Calculated properties

Ni8O7 (Fm-3m), vacancy: Ni1 / r2SCAN, with the LDA for the positron, unrelaxed / positron lifetime with Ni1 missing: 164 ps